Computed values

crystal	space group	theory	remark	mixing energy relative to LuNi2B2C and LuFe2B2C in the I4/mmm structure [meV atom⁻¹]
Lu2FeNi3B4C2	C222, orthorhombic	PBE	doubtful: it includes the strain energy of another functional's geometry	-13.10
LuFeNiB2C	I-4m2, tetragonal	PBE	doubtful: it includes the strain energy of another functional's geometry	38.81